Computed values

Calculations on a neutral Ga-on-Se antisite (site 2 of 3) in Ga8S4Se3Te (Pm) (32-atom supercell, elemental reference states) with PET-OMat-S (machine-learned potential) (remark: doubtful: it includes the strain energy of another functional's geometry) yield a formation enthalpy of 2.9 eV.

Calculations on a neutral vanadium vacancy defect (next to 1 S and 5 Se) in S2Se2VW (P1) (24-atom supercell, elemental reference states) with HSE06+D3(BJ) (remark: doubtful: it includes the strain energy of another functional's geometry) yield a formation enthalpy of 4.7 eV.

With r2SCAN+SOC, we obtain for a neutral Zr-on-Hf antisite in As2Ge2HfZr (P4mm) (24-atom supercell, elemental reference states) (remark: doubtful: it includes the strain energy of another functional's geometry) a formation enthalpy of -0.3 eV.

With MS-B86bl, we obtain for a neutral Ti vacancy defect in AlMoTi2 (P4/mmm) (32-atom supercell, elemental reference states) (remark: doubtful: it includes the strain energy of another functional's geometry) a formation enthalpy of 3.5 eV.

With rVV10, we obtain for a neutral S vacancy defect (site 5 of 9) in Hf3S9SeZr2 (P3m1) (45-atom supercell, elemental reference states) a formation enthalpy of 3.6 eV.

Calculations on a neutral Cu-on-Hf antisite in CuHfZn (P-6m2) (36-atom supercell, elemental reference states) with MACE-MPA-0 (machine-learned potential) yield a formation enthalpy of 1.2 eV.

Calculations on a neutral Ba vacancy defect (next to 6 Ag and 1 Ga) in Ag3Ba4Ga (Pmm2) (32-atom supercell, elemental reference states) with DFT-PBEsol yield a formation enthalpy of 1.7 eV.

Calculations on a neutral Sn vacancy defect (site 3 of 3) in Ga3MgSn4Sr2 (P-4m2) (30-atom supercell, elemental reference states) with MACE-MPA-0 (machine-learned potential) (remark: doubtful: it relaxed to a cell whose proportions differ from the given one's by over 8%) yield a formation enthalpy of 0.2 eV.

With PET-OMAD-S (machine-learned potential), we obtain for a neutral Zr vacancy in HfZrAsP (P-3m1) (32-atom cell, from the pure elements) a formation enthalpy of 3.8 eV.

With SevenNet-l3i5 (machine-learned potential), we obtain for a neutral Pt vacancy defect in PtSi4TiZr2 (Pm) (32-atom supercell, elemental reference states) a formation enthalpy of 2.4 eV.

With DFT-r2SCAN, we obtain for a neutral Al vacancy defect in AlNaP2S6 (Fdd2) (40-atom supercell, elemental reference states) a formation enthalpy of 5.9 eV.

Calculations on a neutral In vacancy (next to 2 P and 2 Sb) in In2PSb (Ima2) (32-atom cell, from the pure elements) with DFT-HSE06 (remark: doubtful: it includes the strain energy of another functional's geometry) yield a formation enthalpy of 3.1 eV.

With PET-OMat-S (machine-learned potential), we obtain for a neutral Mg vacancy defect (6-fold site) in Ba6Mg7 (R-3m) (Mg-rich environment, 26 atoms per supercell) a formation enthalpy of 0.7 eV.

With DFT (LDA), we obtain for a neutral Sr-on-Sn antisite (8-fold site) in Au2Sn5Sr5 (C2/m) (36-atom supercell, elemental reference states) (remark: doubtful: it includes the strain energy of another functional's geometry) a formation enthalpy of 0.8 eV.

Calculations on a neutral Ca-on-Mg antisite (site 2 of 3) in CaMg5Se6 (C2/m) (36-atom supercell, elemental reference states) with DFT-HSE06 (remark: doubtful: it includes the strain energy of another functional's geometry) yield a formation enthalpy of -1.5 eV.

With DFT-HSE06, we obtain for a neutral Ga-on-Sb antisite (site 3 of 6) in Ga5InSb6 (P1) (24-atom supercell, elemental reference states) (remark: doubtful: it includes the strain energy of another functional's geometry) a formation enthalpy of 1.3 eV.